PdPt5As (P4/mmm) by r²SCAN -> 4p-projected electron count per As site in the occupied bands 3.3, occupied As 4p band centre relative to E_F -6.02 eV
AuInP2 (C2/m) by r²SCAN -> 5d-projected electron count per Au site in the occupied bands 9.5, occupied Au 5d band centre relative to E_F -5.11 eV, 5s-projected electron count per In site in the occupied bands 1.4, occupied In 5s band centre relative to E_F -4.94 eV, 5p-projected electron count per In site in the occupied bands 1.8, occupied In 5p band centre relative to E_F -3.94 eV
Au7GaGe2 (Cmmm) by r²SCAN -> 5d-projected electron count per Au site in the occupied bands 9.7, occupied Au 5d band centre relative to E_F -4.63 eV, 4s-projected electron count per Ga site in the occupied bands 1.4, occupied Ga 4s band centre relative to E_F -6.66 eV, 4p-projected electron count per Ga site in the occupied bands 2.3, occupied Ga 4p band centre relative to E_F -4.68 eV
TiNbPdZn (P4mm) by r²SCAN -> 3d-projected electron count per Ti site in the occupied bands 2.8, occupied Ti 3d band centre relative to E_F -1.53 eV, 4d-projected electron count per Nb site in the occupied bands 4.5, occupied Nb 4d band centre relative to E_F -1.80 eV, 4d-projected electron count per Pd site in the occupied bands 9.4, occupied Pd 4d band centre relative to E_F -3.51 eV
Ba3ScGa2O8 (C2/m) by r²SCAN -> 5p-projected electron count per Ba site in the occupied bands 5.9, mean energy of the filled barium 5p states measured from the valence band edge -10.54 eV, 3d-projected electron count per Sc site in the occupied bands 1.2, mean energy of the filled scandium 3d states measured from the valence band edge -2.17 eV, 4s-projected electron count per Ga site in the occupied bands 0.5, mean energy of the filled gallium 4s states measured from the valence band edge -4.94 eV
MnIr5 (Cm) by r²SCAN -> 3d-projected electron count per Mn site in the occupied bands 5.6, occupied Mn 3d band centre relative to E_F -3.01 eV, 5d-projected electron count per Ir site in the occupied bands 7.9, occupied Ir 5d band centre relative to E_F -3.93 eV
Pb15TiO17 (Pmm2) by r²SCAN+rVV10 -> 2p-projected electron count per O site in the occupied bands 4.9, mean energy of the filled oxygen 2p states measured from the valence band edge -2.85 eV
Y3In3ZrSe8 (R-3m) by r²SCAN+rVV10 -> 4d-projected electron count per Y site in the occupied bands 1.8, 5s-projected electron count per In site in the occupied bands 1.8, mean energy of the filled indium 5s states measured from the valence band edge -3.78 eV, 5p-projected electron count per In site in the occupied bands 1.0, 4d-projected electron count per Zr site in the occupied bands 2.6, 4p-projected electron count per Se site in the occupied bands 4.6